Simulation summary

Compound; Space group; Case; lab value; Method; Remark; Result
zinc-blende gallium mononitride; #216; +2.4% equibiaxial strain in (110), other strain components zero; unstrained GaN (zincblende, F-43m): band gap 3.23 eV (298 K); HSE06@PBE; -; theoretical smallest direct gap 2.551 eV
PtS2; -; sheet, +2% biaxial strain in its plane; -; r2SCAN meta-GGA; -; "hole mass (harmonic mean over directions) 0.789 m_e; energy relative to the unstrained cell 10.55 meV/atom; mean in-plane stress, positive in tension 2.326 N/m"
monoclinic Ge₂O₈SiSn; #6; (001) biaxial strain, ε = +1%; -; PET-OMat-S+D3(BJ) (machine-learned potential); -; "energy relative to the unstrained cell 2.258 meV/atom; mean in-plane stress, positive in tension 3.595 GPa"
orthorhombic Co₄HfNi₄Zr; #65; -; -; SevenNet-0 (machine-learned potential); without LO-TO splitting; highest zone-center phonon 365 cm⁻¹
monoclinic Ge₂NiPt₃Si₂; #6; +1.2% [001] uniaxial strain; -; vdW-DF-cx; -; density of states within about 0.4 eV of the Fermi level 0.298 states/eV per atom
cubic H₂Sn; #225; -; -; DFT-LDA; -; theoretical band gap 0.00 eV
W3MoS8; P-6m2; -; -; GFN1-xTB (tight binding); without LO-TO splitting; highest zone-center phonon 450 cm⁻¹
body-centered cubic elemental magnesium; -; -; -; DFT (PBE); -; "density of states within about 0.2 eV of the Fermi level 0.429 states/eV per atom; mean Fermi velocity 11.33 10⁵ m/s"
cubic Cd₄SSe₃; #221; (001) biaxial strain, ε = +2%; -; WC; doubtful; density of states within about 0.2 eV of the Fermi level 0.154 states/eV per atom
orthorhombic AlAs₈In₇; #25; -; -; WC; -; volume 28.0 Å³ per atom
cubic MoTl₆; #225; -; -; DFT (PBEsol); -; "density 12.09 g/cm³; mean distance to the nearest neighbour 3.178 Å; lattice constant a 8.989 Å; mean distance from the Tl site to its 10 nearest neighbours 3.178 Å"
Sc2AlN3; P-3m1; -1% uniaxial strain along [11-20]; -; r2SCAN meta-GGA; -; "energy relative to the unstrained cell 1.286 meV/atom; uniaxial stress, positive in tension -4.019 GPa"
Ru; Fm-3m; -; -; DFT-LDA; -; "density of states within about 0.2 eV of the Fermi level 1.024 states/eV per atom; mean Fermi velocity 7.105 10⁵ m/s"
trigonal Ga₄SSeTe₂; #156; (0001) biaxial strain, ε = -1.2%; -; PBE+D3(BJ); -; lowest optical phonon at the zone centre (negative if imaginary) 19.35 cm⁻¹
Cd3Se2Te; P-3m1; -; -; DFT (PBE); -; "elastic constant C33 86.11 GPa; elastic constant C44 27.65 GPa; Poisson's ratio (Hill average) 0.315; longitudinal speed of sound in a polycrystal 3.574 km/s; transverse speed of sound in a polycrystal 1.857 km/s; elastic Debye temperature 210.7 K"
tetragonal NiPd₂PtSi₄; #99; (001) biaxial strain, ε = -3.6%; -; DFT (PBEsol); -; volume 12.9 Å³ per atom